Computed values

compound	symmetry	system	theory	result	lab value
MnS	R-3m	P incorporated on the S sublattice, 1 in 14	PBEsol	lattice parameter along the a axis 3.558 Å; lattice constant c 8.593 Å; doped-site bond distance d_avg, averaged over the 6 nearest neighbours 2.389 Å; volume change per atom -1.538 %	-
Ag2NiSn	P4/nmm	Cd incorporated on the Ag sublattice (13-fold site), 25% Cd	r2SCAN	lattice parameter along the a axis 4.322 Å; lattice constant c 7.309 Å; doped-site bond distance d_avg, averaged over the 13 nearest neighbours 2.941 Å; volume change per atom 2.740 %	-
Nb4AsP3	Cm	-	r2SCAN	lattice parameter along the a axis 12.01 Å; unit-cell edge length b 3.352 Å; lattice constant c 6.763 Å; mass density 6.859 g/cm3; average nearest-neighbour interatomic distance 2.548 Å; interaxial angle β in the conventional cell 106.3 deg	-
ordered Sn0.2Si0.3Ge0.5	Cm	-	PBE	lattice parameter along the a axis 7.166 Å; unit-cell edge length b 4.140 Å; lattice constant c 17.07 Å	-
IrPtSi2	Pmc2_1	-	PBEsol	lattice parameter along the a axis 3.543 Å; unit-cell edge length b 6.020 Å; lattice constant c 5.437 Å	-
MoNi	P4/mmm	-	PBEsol	lattice parameter along the a axis 2.609 Å; lattice constant c 3.741 Å; mass density 10.08 g/cm3; average nearest-neighbour interatomic distance 2.609 Å; smallest interatomic separation 2.609 Å	-
A15 Cr3Si	-	Al incorporated on the Si sublattice, 1 in 8	PBEsol	lattice parameter along the a axis 4.475 Å; doped-site bond distance d_avg, averaged over the 12 nearest neighbours 2.527 Å; volume change per atom 0.642 %	-
AgS3Ta	Cmcm	Zr incorporated on the Ta sublattice, 1 in 6	PBE	lattice parameter along the a axis 3.440 Å; unit-cell edge length b 14.14 Å; lattice constant c 7.820 Å; doped-site bond distance d_avg, averaged over the 8 nearest neighbours 2.643 Å; volume change per atom 0.677 %	-
AlGaO3	R32	Ge incorporated on the Al sublattice, 1 in 8	PBE	lattice parameter along the a axis 4.977 Å; lattice constant c 13.47 Å; doped-site bond distance d_avg, averaged over the 6 nearest neighbours 2.060 Å; volume change per atom 2.202 %	-
CuNi3Zn4	I4/mmm	Ag incorporated on the Ni sublattice (next to 4 Ni and 8 Zn), under +1.6% of biaxial strain in the (001) plane, 8.33% Ag	PBEsol	lattice parameter along the a axis 5.351 Å; lattice constant c 6.697 Å; doped-site bond distance d_avg, averaged over the 12 nearest neighbours 2.639 Å; volume change per atom 1.733 %	-
Al6As2PSb3	P31m	Sn substituting for Al (next to 1 As and 3 Sb), 1 in 18	PBEsol	lattice parameter along the a axis 7.245 Å; lattice constant c 6.818 Å; doped-site bond distance d_avg, averaged over the 4 nearest neighbours 2.738 Å; volume change per atom 1.148 %	-
BiLi3	P6_3/mmc	-	PBE	lattice parameter along the a axis 4.800 Å; lattice constant c 8.526 Å; mass density 4.487 g/cm3; average nearest-neighbour interatomic distance 2.769 Å; smallest interatomic separation 2.766 Å	BiLi3 (cubic, Fm-3m): density 5.03 g/cm³ (X-ray)
Si3CGe2	Imm2	P substituting for Ge, 10% P	PBEsol	lattice parameter along the a axis 3.633 Å; unit-cell edge length b 10.88 Å; lattice constant c 5.095 Å; doped-site bond distance d_avg, averaged over the 4 nearest neighbours 2.325 Å; volume change per atom -0.920 %	-
ordered Sc0.5Al0.5N	P-3m1	-	PBEsol	lattice parameter along the a axis 3.020 Å; lattice constant c 14.80 Å	-
HfSTe3W	P3m1	-	rev-vdW-DF2	lattice parameter along the a axis 3.604 Å; lattice constant c 13.65 Å	-
tetragonal MoSi2	-	Ta incorporated on the Mo sublattice, 20% Ta	PBE	lattice parameter along the a axis 3.235 Å; lattice constant c 7.945 Å; doped-site bond distance d_avg, averaged over the 10 nearest neighbours 2.657 Å; volume change per atom 1.778 %	-
ordered W0.5Mo0.5Se0.5Te1.5	P3m1	Bi incorporated on the Te sublattice (site 3 of 3), 1 in 12	rev-vdW-DF2	lattice parameter along the a axis 3.468 Å; lattice constant c 13.92 Å; doped-site bond distance d_avg, averaged over the 3 nearest neighbours 2.877 Å; volume change per atom 0.275 %	-
Na	Im-3m	-	PBE	lattice parameter along the a axis 4.179 Å; mass density 1.046 g/cm3; average nearest-neighbour interatomic distance 3.620 Å; average distance between Na and its 8 nearest neighbours 3.620 Å	a = 4.3 Å (298 K), density 0.97 g/cm³ (bcc)
As2Ga2InSb	P3m1	Se incorporated on the Sb sublattice, 1 in 4	LDA	lattice parameter along the a axis 4.174 Å; lattice constant c 10.21 Å; doped-site bond distance d_avg, averaged over the 4 nearest neighbours 2.568 Å; volume change per atom -0.497 %	-
ordered Mg0.25Zn0.75O	Amm2	-	r2SCAN	lattice parameter along the a axis 3.230 Å; unit-cell edge length b 6.452 Å; lattice constant c 9.087 Å	-
TiAlC2	R-3m	-	PBE	lattice parameter along the a axis 3.076 Å; lattice constant c 14.68 Å	-
ordered Ga0.5Al0.5Sb	P-4m2	In incorporated on the Ga sublattice, 1 in 8	LDA	lattice parameter along the a axis 4.328 Å; lattice constant c 6.117 Å; doped-site bond distance d_avg, averaged over the 4 nearest neighbours 2.771 Å; volume change per atom 1.222 %	-
ordered Zr0.25Ti0.75O2	P2/m	-	r2SCAN	lattice parameter along the a axis 4.654 Å; unit-cell edge length b 3.041 Å; lattice constant c 9.328 Å	-
GeSi5N8	I-4	Al substituting for Si (site 2 of 2), 1 in 10	PBE	lattice parameter along the a axis 6.577 Å; lattice constant c 6.662 Å; doped-site bond distance d_avg, averaged over the 4 nearest neighbours 1.896 Å; volume change per atom 1.474 %	-
ordered Mg0.25Zn0.75S0.75Te0.25	P3m1	P incorporated on the Te sublattice, 1 in 4	PBEsol	lattice parameter along the a axis 3.912 Å; lattice constant c 12.98 Å; doped-site bond distance d_avg, averaged over the 4 nearest neighbours 2.293 Å; volume change per atom -2.786 %	-
LiNiAl2	Fm-3m	-	PBE	lattice parameter along the a axis 5.888 Å	-
In3AlN3P	Pm	-	PBEsol	lattice parameter along the a axis 5.753 Å; unit-cell edge length b 3.539 Å; lattice constant c 6.347 Å	-
C2SiW	P6_3mc	Ga incorporated on the Si sublattice, 25% Ga	PBE	lattice parameter along the a axis 3.153 Å	-
Ti2MoIrSi4	Pm	-	PBE	lattice parameter along the a axis 4.841 Å; unit-cell edge length b 3.853 Å; lattice constant c 6.200 Å	-
HfSe4Sn	P-3m1	-	PBE+D3(BJ)	lattice parameter along the a axis 3.771 Å; lattice constant c 12.19 Å	-
Hf2S6Zr	P-3m1	-	PBE+D3(BJ)	lattice parameter along the a axis 3.614 Å; lattice constant c 17.21 Å	-
SSeTa	P3m1	-	PBE+D3(BJ)	lattice parameter along the a axis 3.361 Å; lattice constant c 24.32 Å	-